First-principles data

With HSE06, we obtain for Ge_As in zinc blende aluminum arsenide [F-43m] a d_min(Ge–Al), q = +1 of 2.48 Å, a Ge dopant offset from the lattice site at q = +1 of 0.09 Å, a d_min(Ge–Al), q = 0 of 2.44 Å and a Ge dopant offset from the lattice site at q = 0 of 0.08 Å.